| crystal | symmetry | case | functional | remark | result |
|---|---|---|---|---|---|
| BaCdTe<sub>2</sub> (barium cadmium telluride) | I-4m2 | - | r2SCAN | - | C<sub>13</sub> 23.83 GPa; C<sub>33</sub> 68.75 GPa; C<sub>44</sub> 11.59 GPa; VRH Poisson's ratio 0.315; longitudinal wave velocity of the polycrystalline aggregate 3.142 km/s; speed of sound (shear waves, polycrystal) 1.633 km/s |
| NbHf<sub>3</sub>CN<sub>3</sub> | Immm | on the lattice of Hf3ZrCN3 | r2SCAN | - | theoretical electronic band gap 0.0 eV |
| Ag<sub>2</sub>InAlO<sub>4</sub> (silver indium aluminum oxide) | P-3m1 | - | PBEsol | - | low-frequency dielectric constant 10 |
| ordered SrMg<sub>0.5</sub>Zn<sub>0.5</sub> | R3m | - | HSE06 | without LO-TO splitting | highest optical phonon frequency at Γ 222 1/cm |
| SnGaAl<sub>3</sub>As<sub>2</sub>Se | Cm | - | HSE06 | - | volume per atom 25 Å3/atom |
| HfSiC<sub>2</sub> | P3m1 | - | PBEsol | - | C<sub>13</sub> 131.4 GPa; C<sub>33</sub> 235.8 GPa; C<sub>44</sub> 43.86 GPa; VRH Poisson's ratio 0.339; longitudinal wave velocity of the polycrystalline aggregate 5.860 km/s; speed of sound (shear waves, polycrystal) 2.891 km/s |
| Cu<sub>2</sub>BeGeTe<sub>3</sub>Se | P1 | - | PET-OMat-S (machine-learned potential) | - | speed of sound (shear waves, polycrystal) 2.173 km/s; Debye temperature (elastic) 247.6 K |
| TlVF<sub>6</sub> (thallium vanadium fluoride) | R-3m | on the lattice of TlTaF6 | DD-RSH-CAM | - | theoretical electronic band gap 6.2 eV |
| Fe<sub>4</sub>Y<sub>2</sub>SiGe<sub>3</sub> | Amm2 | - | PET-OMat-S (machine-learned potential) | - | heat of formation -0.5 eV atom⁻¹ |
| RuCuP (ruthenium copper phosphide) | F-43m | - | r2SCAN | - | volume per atom 13 Å3/atom |
| HgCd<sub>4</sub>Se<sub>2</sub>Te<sub>3</sub> | Imm2 | - | HSE06 | without LO-TO splitting | highest optical phonon frequency at Γ 175 1/cm |
| CdHgSnSiBi<sub>4</sub> | I-4 | - | rSCAN | doubtful: it includes the strain energy of another functional's geometry | excess enthalpy over a mechanical mixture of I-4 Hg<sub>2</sub>SnSiBi<sub>4</sub> and I-4 Cd<sub>2</sub>SnSiBi<sub>4</sub> 1.237 meV per atom |